Task: estimate the r²SCAN result for ULa6O12 (R-3) (+1.5% (0001) biaxial strain) (remark: without LO-TO splitting).
Answer: highest Γ-point phonon frequency 685 cm-1

Q: What does GGA-PBEsol give for Au2NiPd3 (P4/mmm)?
A: The mean atomic volume is 14.7 Å^3/atom.